{"formula": "trigonal SrGa2Ge2", "sg": "P-3m1", "xc": "r2SCAN+D3(BJ)", "computed band-gap energy [eV]": 0.0}
{"formula": "tetragonal CsRbCaCl4", "sg": "I4mm", "xc": "MS2", "conduction-band effective mass [mₑ]": 0.46}
{"formula": "tetragonal MoRh6Ga", "sg": "P4/mmm", "xc": "r2SCAN meta-GGA", "computed band-gap energy [eV]": 0.0}
{"formula": "tetragonal ordered Si0.5Ge0.1Sn0.4", "sg": "I-4m2", "xc": "PBEsol+D3(BJ)", "remark": "without LO-TO splitting", "maximum zone-center phonon frequency (no LO-TO splitting) [cm⁻¹]": 369}
{"formula": "rhombohedral Hg4BeS4Se", "sg": "R3m", "xc": "MACE-MPA-0 (machine-learned potential)", "C44 [GPa]": 15.50, "ν (Hill average)": 0.358, "speed of sound (longitudinal, polycrystalline) [km/s]": 3.375, "transverse wave speed cT in a polycrystalline solid [km/s]": 1.589, "elastic Debye temperature θD [K]": 182.0}
{"formula": "hexagonal Hf4GaSnN2", "sg": "P-6m2", "xc": "HSE06 hybrid DFT", "remark": "doubtful: it includes the strain energy of another functional's geometry", "ΔEf [eV/atom]": -1.1}
{"formula": "TeO2", "sg": "Fdd2", "xc": "HSE06 hybrid DFT", "remark": "doubtful: two programs disagree under PBEsol", "a-axis length [Å]": 8.257}
{"formula": "Au2S2IBr", "sg": "P1", "xc": "HSE06+D3(BJ)", "highest Γ-point phonon frequency of the simulation cell [cm⁻¹]": 464.5, "formation energy referenced to the P-1 phases of AuSBr and AuSI [meV atom⁻¹]": -2.438}